Within r²SCAN, Sc8Sb2TeSeI8 (P2/m) is found to have a density ρ of 4.89 g/cc, an energy relative to the most stable decomposition products of 2 meV/atom, a cohesive energy of the solid of 3.97 eV per atom and a total DOS at the Fermi energy of 0.39 per eV per atom.